PBEsol run on Rb4K2AsP (space group C2/m) finished: volume = 38.5 Å³/atom